Computed values

formula & space group & system & method & remark & result \\
\hline
bare Mo(110) surface & - & reaction benzotriazole → C6H4N3* + H* (by C-H scission), A = 1.12 nm² per cell & optB88-vdW//r2SCAN+rVV10 & not checked against measurements & reaction energy before product desorption, relative to the separated reactants -3.59 eV \\
N-doped amorphous In-Ga-O (one N_O, In:Ga = 2:1) & - & O site with original O–In bond lengths of 2.12, 2.15, 2.24 and 2.26 Å, E$_{F}$ at the CBM, referenced to ½N$_{2}$ and ½O$_{2}$ & HSE06 (relaxed in HSE06) & a learned potential made the glass; not checked against measurements, and a related check on crystals missed; one site in one model & formation energy of the defect in the +1 charge state 4.56 eV; formation energy of the defect in the 0 charge state 4.42 eV; formation energy of the defect in the -1 charge state 3.79 eV \\
wurtzite ZnO & No. 186 & Cu-vacancy pair (Cu$_{Zn}$–V$_{Zn}$), charge +1, spin 2, about C1 symmetry, nucleus: O with 1 Cu at 1.82 Å and 2 Zn at 1.95 Å, 1.82 Å from the atom with the most spin & PBEsol on HSE06 geometries & the ground state is unsure; sensitive to the k-mesh & isotropic ¹⁷O hyperfine constant A$_{iso}$ -6.58 MHz; axial component of the ¹⁷O hyperfine tensor, (A∥ − A$_{iso}$)/2 -6.75 MHz; ¹⁷O quadrupole coupling constant -2.96 MHz; local spin population from Voronoi analysis 0.424 electrons \\
Mg,O-codoped wurtzite AlN with 8.33% of the cation sites occupied by Mg and 8.33% of the anion sites by O & - & stress-free, Al$_{44}$Mg$_{4}$N$_{44}$O$_{4}$ SQS supercell, one configuration & r2SCAN+rVV10 & this method missed its lab check & basal-plane high-frequency permittivity ε$_{∞}$,11, 3 ∥ c 4.09; ε$_{∞}$,∥ 4.27 \\
a free-standing (11-20) film of 5 cation layers cut from α (corundum, R-3c) Al2O3 & - & indexed on a 4.8 × 4.8 × 13.0 Å cell, bare & PBEsol on r2SCAN+rVV10 geometries & not checked against measurements & surface energy per unit area (mean of both faces) 2.15 J/m²; energy relative to the bulk α (corundum, R-3c) phase 478.2 meV per cation; absolute electrostatic potential energy difference between the vacuum regions on either side of the slab 0.00 eV \\
initially bare Rh(100), after adsorbing 0.9 O per nm² & - & reaction 1/2 O2(g) → O(surface), 1.15 nm² cell & r2SCAN+rVV10 & this method missed its lab check; its electronic state is in doubt & integral reaction energy at this coverage, averaged from zero coverage -2.33 eV \\
F-Si(111) surface with each top Si atom singly terminated & - & etch step (*Si)SiF3 + HCl(g) → *SiH + SiClF3(g) (HCl breaking the last Si-Si back bond; once the site has reacted with 2 F2), simulation cell of 1.15 nm² & HSE06-D3(BJ)//r2SCAN+rVV10 & not checked against measurements; an adsorbed atom starts beneath the surface; may include the relief of strain in an etched pit; other bonds change too & reaction energy before product desorption (relative to isolated reactants) -1.12 eV \\
AlN (aluminum nitride) & No. 186 & (10$\bar{1}$0) cleavage with H occupying interstitial sites on the fracture plane, wurtzite phase, H areal density 1.62 nm⁻², i.e. 1 per 4 in-plane primitive cells, no net charge, cleavage between atomic layers separated by 1.79 Å, mixed Al/N termination on each side & r2SCAN & - & maximum atomic moment m$_{max}$ in the large-separation limit of rigid cleavage 0.19 Bohr magnetons \\
neutral Te atom interacting with a neutral Au atom in vacuum & - & lowest state found, E(AB) − E(A) − E(B) & scalar-relativistic ωB97M-V & not checked against measurements & E$_{int}$ at R = 0.9 Å 536.4 eV; E$_{int}$ at R = 1 Å 341.1 eV; E$_{int}$ at R = 1.1 Å 218.0 eV; E$_{int}$ at R = 1.2 Å 139.9 eV; E$_{int}$ at R = 1.3 Å 89.68 eV; E$_{int}$ at R = 1.4 Å 56.98 eV \\
ytterbium-doped GaN, rocksalt phase, doping level 4.17% of cation sites & - & stress-free, Ga$_{46}$Yb$_{2}$N$_{48}$ SQS supercell, one configuration & r2SCAN+rVV10 & - & V per cation 19.06 Å³ \\
wurtzite ZnO containing 50 at.% magnesium relative to total cations & - & (0001) film, -1% biaxial strain, one Zn$_{24}$Mg$_{24}$O$_{48}$ SQS & PBEsol & not checked against measurements & static dielectric constant perpendicular to c at fixed strain 7.18; static dielectric tensor component ε$_{33}$ at fixed strain 8.13 \\
surface-bound HCHO on (001)-oriented, Mo/N-terminated beta-phase Mo$_{2}$N & - & - & rev-vdW-DF2 & - & change in zero-point energy upon adsorption 0.04 eV; net charge of the adsorbed species by Bader analysis -0.93 e; ΔΦ$_{ads}$ at an area of 1.08 nm² per adsorbate -0.03 eV; highest harmonic vibrational frequency of the adsorbate 2820 cm⁻¹ \\
the gas-phase dissociative electron attachment e⁻ + MgH(OH) → Mg(OH)⁻ + H & - & - & PBE0-D3(BJ)//ωB97X-D3(BJ) & not checked against measurements & thermodynamic energy threshold E$_{thr}$ at 0 K 1.68 eV \\
clean MgO(100) slab & - & reaction Mg(tfac)2* + 2 H* (on O) → Mg vacancy holding 2 H + Mg(tfac)2(g) (tfac = trifluoroacetylacetonate) at a top Mg atom (originally bonded to 5 O), surface area of 1.41 nm² per cell & r2SCAN+rVV10 & not checked against measurements; a state may be metastable; crowded by its periodic images & energy cost of releasing the etch product from the surface into the gas phase 2.92 eV \\
GaH(AsH$_{3}$) + H⁺ dissociation channel of isolated GaH$_{2}$(AsH$_{3}$)⁺ & - & - & ωB97M-V//ωB97X-D3(BJ) & not checked against measurements & D(0 K) 9.29 eV \\
gas-phase reaction MoCl4(PMe3)2 → MoCl3(PMe3)2 + Cl & - & - & a collision-limit estimate on PBE0-D3(BJ) & not checked against measurements & upper bound on log10(k∞/s⁻¹) at 200 °C -17.6; upper bound on log10(k∞/s⁻¹) at 300 °C -11.6; upper bound on log10(k∞/s⁻¹) at 400 °C -7.4 \\